hybrid DFT (HSE06) predicts that a Si dangling bond (backed by two O and one Si) with added CH3 near the interface of SiO2 on Si(001) (model 2) (within non-crystalline SiO2, 0.9 Å from interface no. 1) (remark: one site in one model; a nearby site is lower; a lower state of another sort isn't counted; the site was built around H, so may be tight; a lower structure may be missing; its depth differs with its charge; not checked against measurements) has an EB vs. free CH3 radical, positive if bound, constant charge 0 of 3.43 eV.